Q: What does r2SCAN+rVV10 give for one Cs atom on free-standing monolayer 1H-MoTe2 with one Mo vacancy (at the transition state for passing through)?
A: The normal distance to the central plane of the 2D layer is 1.99 Å, the net atomic charge of Cs from Bader analysis is 0.70 e, the Hirshfeld magnetic moment of Cs is 0.14 μB, the total spin moment of the cell is 1 μB, the shortest Cs–Te distance d_min is 3.10 Å and the deformation energy, E_def, of the 2D sheet is 3.52 eV.

Q: What does r2SCAN+rVV10 give for single Ca atom on freestanding 1H-phase WSe2 monolayer with both Se atoms removed from each of two neighbouring columns (at the transition state for crossing the sheet) (remark: an electronic state is unsure; the highest hop lies on one face, not in the crossing)?
A: The normal distance to the central plane of the 2D layer is 3.35 Å, the net atomic charge of Ca from Bader analysis is 1.49 e, the Hirshfeld magnetic moment of Ca is 0.05 μB, the total spin moment of the cell is 2 μB, the shortest Ca–Se distance d_min is 2.63 Å and the shortest Ca–W distance d_min is 3.35 Å.

Q: What does r2SCAN+rVV10 give for single Hf atom on freestanding 1H-phase MoSe2 monolayer with both Se atoms removed from each of two neighbouring columns (at its energetically most favourable site) (remark: at its deepest site the atom has taken the place of one Mo, which it pushed off)?
A: The normal distance to the central plane of the 2D layer is 0.34 Å, the net atomic charge of Hf from Bader analysis is 1.61 e, the Hirshfeld magnetic moment of Hf is 0.00 μB, the total spin moment of the cell is 0.0 μB, the shortest Hf–Mo distance d_min is 2.57 Å and the shortest Hf–Se distance d_min is 2.62 Å.

Q: What does r2SCAN+rVV10 give for one Mn atom on free-standing pristine graphene, at 2% biaxial tension (where it lands) (remark: this method missed its lab check)?
A: The normal distance to the central plane of the 2D layer is 2.03 Å.

Task: estimate the r2SCAN+rVV10 result for O (one atom) on suspended Stone-Wales-defective graphene (in its as-landed position) (remark: bonds of the sheet break open).
Answer: d_⊥ from the sheet midplane 1.27 Å, net atomic charge of O from Bader analysis -1.15 e, magnetic moment of O inside the projector-augmented-wave sphere 0.00 μB, smallest separation between the guest oxygen and any carbon atom of the host sheet 1.38 Å, greatest distance by which a membrane atom is displaced 0.83 Å and M_tot (spin) 0.00 μB

Q: What does r2SCAN+rVV10 give for one Zr atom on suspended single-layer 1H-MoSe2 containing one Mo vacancy (at its energetically most favourable site)?
A: The normal distance to the central plane of the 2D layer is 0.00 Å, the net atomic charge of Zr from Bader analysis is 1.81 e, the Hirshfeld magnetic moment of Zr is 0.20 μB, the total spin moment of the cell is 2 μB, the shortest Zr–Se distance d_min is 2.63 Å and the shortest Zr–Mo distance d_min is 3.32 Å.